First-principles data

- (100) ordered Ga0.6Al0.4As surface in I-4m2, 8.0 Å film: HSE03 theoretical minimum direct band gap 1.993 eV [observed: Ga0.6Al0.4As (alloy, F-43m): band gap = 1.92 eV (film, 296 K, band-edge photoluminescence peak energy, composition by AES)]
- ZrSn2S6 in P-31m, nanosheet, 3 layers: r2SCAN+D3(BJ) theoretical minimum direct band gap 1.178 eV
- Sr3SSe2 in P-3m1, (11-20) surface, 10.8 Å film: WC theoretical minimum direct band gap 1.755 eV
- (010) Fr2Tl3I5 surface in C2/m, 7.6 Å film: r2SCAN+D3(BJ)-ATM theoretical minimum direct band gap 3.039 eV
- CuCoS2 in R-3m, (11-20) surface, 8.3 Å film: HISS theoretical minimum direct band gap 1.827 eV
- ordered In0.5Ga0.5As in P-4m2: HISS theoretical minimum direct band gap 0.973 eV [observed: In0.5Ga0.5As (alloy, F-43m): band gap = 0.72 eV (polycrystal, 300 K, direct, n = 5e16 to 2.5e18 cm-3, photoconductivity)]
- MgZn4Se4Te in Imm2, (010) surface, 8.2 Å film: r2SCAN+D4 theoretical minimum direct band gap 2.139 eV
- (110) ordered HgS0.5Te0.5 surface in I-42d, 4.4 Å film: hybrid DFT (HSE06) theoretical minimum direct band gap 2.017 eV
- (010) MgHg2Te3 surface in Imm2, 20.6 Å film: PBEsol+D3(BJ) theoretical minimum direct band gap 0.618 eV
- (001) NaSO2 surface in P2/c, 5.8 Å film: hybrid DFT (HSE06) theoretical minimum direct band gap 3.804 eV
- (010) Li2TaO3 surface in C2/m, 8.8 Å film: LAK theoretical minimum direct band gap 1.980 eV
- (001) InHBr surface in C2/m, 13.4 Å film: rev-vdW-DF2 theoretical minimum direct band gap 2.355 eV
- (11-20) RbMgRhCl6 surface in P312, 6.2 Å film: HISS theoretical minimum direct band gap 3.395 eV
- SnPt3S8 in P2/m, sheet, 2 layers: DFT (LDA) theoretical minimum direct band gap 1.431 eV
- CaGa2SiN4 in I-42m: r2SCAN+rVV10 theoretical minimum direct band gap 2.620 eV
- ZrP2O6F2 in P-3m1, nanosheet, 1 layer: r2SCAN+D3(BJ) theoretical minimum direct band gap 4.893 eV